Simulation summary

ZnNi₄Hf in F4̄3m, cubic by r2SCAN, from the Fermi surface -> mean plasma energy ħω_p 3.52 eV
RuCoZr₂(331) slab in Fm3̄m, cubic by DFT (r2SCAN) -> vacuum work function 3.74 eV